Simulation summary

Crystal, Symmetry, System, Functional, Result
Bi2W3O16Te2, "C2/c, #15", fluorine-for-oxygen substitution, the study of a defect in HSE06 (with r²SCAN's lattice and size correction), defect acceptor ionization energy EA − EV calculated with HSE06 3.32 eV; ionisation energy of the defect's deepest level with respect to the nearer band edge (HSE06) 1.01 eV; dopant donor ionisation energy from the conduction-band edge calculated with HSE06 1.01 eV
Be2Ge2As3P, C2, Ti on Ge's site, the study of a defect in HSE06 (with r²SCAN's lattice and size correction), defect acceptor ionization energy EA − EV calculated with HSE06 0.77 eV; ionisation energy of the defect's deepest level with respect to the nearer band edge (HSE06) 0.55 eV
Cu2CdSiSe4, Pmn21, interstitial O, the study of a defect in HSE06 (with r²SCAN's lattice and size correction), defect acceptor ionization energy EA − EV calculated with HSE06 1.24 eV; ionisation energy of the defect's deepest level with respect to the nearer band edge (HSE06) 0.37 eV
silicon dicarbodiimide, "Pn-3m, #224", interstitial fluorine atom, the study of a defect in HSE06 (with r²SCAN's lattice and size correction), defect acceptor ionization energy EA − EV calculated with HSE06 1.27 eV; ionisation energy of the defect's deepest level with respect to the nearer band edge (HSE06) 1.27 eV
Zn2TeSe, R3m, Cr on Zn's site, the study of a defect in HSE06 (with r²SCAN's lattice and size correction), defect acceptor ionization energy EA − EV calculated with HSE06 1.24 eV; ionisation energy of the defect's deepest level with respect to the nearer band edge (HSE06) 0.26 eV
Hf2CsCl9, "P2/c, #13", niobium-for-hafnium substitution, the study of a defect in HSE06 (on r²SCAN+rVV10's structures), defect acceptor ionization energy EA − EV calculated with HSE06 4.06 eV; ionisation energy of the defect's deepest level with respect to the nearer band edge (HSE06) 2.21 eV; dopant donor ionisation energy from the conduction-band edge calculated with HSE06 3.00 eV
SnZrO3, "R-3, #148", lead-for-tin substitution, the study of a defect in HSE06 (with r²SCAN+rVV10's lattice and size correction), defect acceptor ionization energy EA − EV calculated with HSE06 2.49 eV; ionisation energy of the defect's deepest level with respect to the nearer band edge (HSE06) 0.49 eV
Ba2PO3N, "Pnma, #62", fluorine-for-oxygen substitution, the study of a defect in HSE06 (with r²SCAN's lattice and size correction), defect acceptor ionization energy EA − EV calculated with HSE06 2.99 eV; ionisation energy of the defect's deepest level with respect to the nearer band edge (HSE06) 1.90 eV; F donor level below the conduction band minimum (HSE06) 1.90 eV
zinc orthosilicate-III, "Pnma, #62", antimony-for-silicon substitution, the study of a defect in HSE06 (with r²SCAN's lattice and size correction), defect acceptor ionization energy EA − EV calculated with HSE06 3.59 eV; ionisation energy of the defect's deepest level with respect to the nearer band edge (HSE06) 1.32 eV; Sb donor level below the conduction band minimum (HSE06) 1.32 eV